MoOCl₃ adsorbed on Mo(110) with an H precoverage of 10.7 nm⁻², 1.12 nm² cell | RPBE//rev-vdW-DF2 (remark: the same calculation in rev-vdW-DF2 missed its lab check on clean surfaces; it may split as it lands; an adsorbed state may be short-lived) | ΔE_ads relative to the clean surface (positive = weaker adsorption): 1.14 eV
NH₃* on Ru(101̄5) bearing 2.4 pre-adsorbed N,N′-dimethylacetamidinate (Me-amd) ligands per nm², 1.69 nm² cell, Me-amd: N,N'-dimethylacetamidinate | rev-vdW-DF2 (remark: this method missed its lab check on clean surfaces; the clean surface's cell may differ in width) | ΔE_ads relative to the clean surface (positive = weaker adsorption): 0.42 eV
RhCl(PF₃)₂ adsorbed on Rh(211) with an O precoverage of 7.9 nm⁻², 1.78 nm² cell | rev-vdW-DF2 (remark: this method missed its lab check on clean surfaces; the surface itself rearranges; the layer rearranges into a higher form than its reference, and a lower one may exist; it may split as it lands; a bond is so stretched that an adsorbate may be little more than its pieces; an adsorbed state may be short-lived) | ΔE_ads relative to the clean surface (positive = weaker adsorption): 1.57 eV